crystal  space group  case  theory  remark  highest Γ-point phonon frequency [cm^-1]
TaVCu6Zn4  I4/mmm  +3.6% shear strain between [110] and [001]  PET-OMAD-S (machine-learned potential)  without LO-TO splitting  262